LaRuB4 (Pbam) by r2SCAN → magnetization M 0.00 μ_B/atom